Simulation summary

When the reaction Al(CH3)* + H* → Al* + CH4* on Mo(111) is calculated with harmonic transition-state theory on RPBE//rev-vdW-DF2, the log10 of the forward rate constant in s⁻¹ (200 °C, per site at unit coverages) is 4.8, the log10 of the forward rate constant in s⁻¹ (300 °C, per site at unit coverages) is 6.3, the log10 of the forward rate constant in s⁻¹ (400 °C, per site at unit coverages) is 7.3 and the log10 of the backward rate constant in s⁻¹ (300 °C, per site at unit coverages) is 5.5.
We ran harmonic transition-state theory on optB88-vdW//rev-vdW-DF2 on the reaction Zn(C2H5)2* → Zn(C2H5)* + C2H5* on Ir(111) (remark: the same calculation in rev-vdW-DF2 missed its lab check on barriers; it probably has a faster way to split; further bonds break past the saddle) and found that its log10 of the forward rate constant in s⁻¹ (200 °C) is 12.4, its log10 of the forward rate constant in s⁻¹ (300 °C) is 12.4, its log10 of the forward rate constant in s⁻¹ (400 °C) is 12.4, its log10 of the backward rate constant in s⁻¹ (300 °C, per site at unit coverages) is 3.5 and its log10 of the reaction probability per collision from the gas (300 °C) is 0.0.
We ran harmonic transition-state theory on rev-vdW-DF2 on the reaction C2H5* → CH3CH* + H* on Si-terminated C54-TiSi2(111) (remark: this method missed its lab check on barriers) and found that its log10 of the forward rate constant in s⁻¹ (200 °C) is 4.7, its log10 of the forward rate constant in s⁻¹ (300 °C) is 6.1, its log10 of the forward rate constant in s⁻¹ (400 °C) is 7.1 and its log10 of the backward rate constant in s⁻¹ (300 °C, per site at unit coverages) is 8.9.
We ran harmonic transition-state theory on rev-vdW-DF2 on the H-transfer step from adsorbed CH₃C(C)CHC(CH₃)CHO to the Ru(101̄1) surface, CH₃C(C)CHC(CH₃)CHO* → CH₃C(C)CC(CH₃)CHO* + H* (remark: this method missed its lab check on barriers) and found that its log10 of the forward rate constant in s⁻¹ (200 °C) is 7.1, its log10 of the forward rate constant in s⁻¹ (300 °C) is 8.2, its log10 of the forward rate constant in s⁻¹ (400 °C) is 9.0 and its log10 of the backward rate constant in s⁻¹ (300 °C, per site at unit coverages) is 4.2.
When the elementary step WCl₆* + Al* → WCl₅* + AlCl* on W(110) is calculated with harmonic transition-state theory on r2SCAN+rVV10//rev-vdW-DF2 (remark: the same calculation in rev-vdW-DF2 missed its lab check on barriers; a lower minimum lies just before the saddle; the saddle is mainly another motion than the bond's breaking; further bonds break past the saddle), the log10 of the forward rate constant in s⁻¹ (200 °C, per site at unit coverages) is 12.0, the log10 of the forward rate constant in s⁻¹ (300 °C, per site at unit coverages) is 12.1 and the log10 of the forward rate constant in s⁻¹ (400 °C, per site at unit coverages) is 12.1.
We ran harmonic transition-state theory on r2SCAN+rVV10//rev-vdW-DF2 on the H-transfer step from adsorbed CH₂CHCHCH₂O to the Rh(111) surface, CH₂CHCHCH₂O* → CH₂CHCHCHO* + H* (remark: the same calculation in rev-vdW-DF2 missed its lab check on barriers; the slab's lower magnetic state isn't used) and found that its log10 of the forward rate constant in s⁻¹ (200 °C) is 12.3, its log10 of the forward rate constant in s⁻¹ (300 °C) is 12.4, its log10 of the forward rate constant in s⁻¹ (400 °C) is 12.6 and its log10 of the backward rate constant in s⁻¹ (300 °C, per site at unit coverages) is 5.2.
We ran harmonic transition-state theory on rev-vdW-DF2 on the reaction NbH3Cp2* → NbH2Cp2* + H* on Si-terminated NbSi2(10-12) (remark: this method missed its lab check on barriers; the surface itself rearranges) and found that its log10 of the forward rate constant in s⁻¹ (200 °C) is 10.2, its log10 of the forward rate constant in s⁻¹ (300 °C) is 10.6, its log10 of the forward rate constant in s⁻¹ (400 °C) is 10.8, its log10 of the backward rate constant in s⁻¹ (300 °C, per site at unit coverages) is 1.5 and its log10 of the reaction probability per collision from the gas (300 °C) is 0.0.
We ran harmonic transition-state theory on RPBE//rev-vdW-DF2 on the reaction SiH3SiH* → SiH3* + SiH* on Si-terminated IrSi(011) (axes b < a < c) and found that its log10 of the forward rate constant in s⁻¹ (200 °C) is 6.3, its log10 of the forward rate constant in s⁻¹ (300 °C) is 7.4, its log10 of the forward rate constant in s⁻¹ (400 °C) is 8.2 and its log10 of the backward rate constant in s⁻¹ (300 °C, per site at unit coverages) is 0.8.
When the fragmentation of surface-bound Al(N(CH₃)₂)(acac) into Al(N(CH₃)₂) and acetylacetonate adsorbates on CoAl(110) terminated by aluminum and cobalt (acac: acetylacetonate) is calculated with harmonic transition-state theory on r2SCAN+rVV10//rev-vdW-DF2 (remark: the same calculation in rev-vdW-DF2 missed its lab check on barriers; DFT didn't follow the whole path; the slab's lower magnetic state isn't used), the log10 of the forward rate constant in s⁻¹ (200 °C) is 3.5, the log10 of the forward rate constant in s⁻¹ (300 °C) is 5.0, the log10 of the forward rate constant in s⁻¹ (400 °C) is 6.1 and the log10 of the backward rate constant in s⁻¹ (300 °C, per site at unit coverages) is 8.5.
We ran harmonic transition-state theory on rev-vdW-DF2 on the reaction AlH(EtCp)* → AlH* + (EtCp)* on Al/Ni-terminated NiAl(110) (remark: this method missed its lab check on barriers) and found that its log10 of the forward rate constant in s⁻¹ (200 °C) is -2.7, its log10 of the forward rate constant in s⁻¹ (300 °C) is 0.1, its log10 of the forward rate constant in s⁻¹ (400 °C) is 2.0 and its log10 of the backward rate constant in s⁻¹ (300 °C, per site at unit coverages) is 3.1.
We ran harmonic transition-state theory on rev-vdW-DF2 on CHNH(ads) → CH(ads) + NH(ads) on TaSi₂(101̄2) with Si termination (remark: this method missed its lab check on barriers) and found that its log10 of the forward rate constant in s⁻¹ (200 °C) is 7.8, its log10 of the forward rate constant in s⁻¹ (300 °C) is 8.8 and its log10 of the forward rate constant in s⁻¹ (400 °C) is 9.5.
When O₂* decomposition into 2 O* over O-covered, Si-terminated tetragonal MoSi₂(112) (12.1 O/nm² before reaction) (1.24 nm² cell) is calculated with harmonic transition-state theory on RPBE//rev-vdW-DF2 (remark: the surface itself rearranges; it may split as it lands; the layer has a lower arrangement that the search missed; the layer rearranges into a higher form than its reference, and a lower one may exist; may include a further rebuilding of the surface; the path may rise further; only an estimate, as no saddle converged), the log10 of the forward rate constant in s⁻¹ (200 °C) is 5.0, the log10 of the forward rate constant in s⁻¹ (300 °C) is 6.5 and the log10 of the forward rate constant in s⁻¹ (400 °C) is 7.5.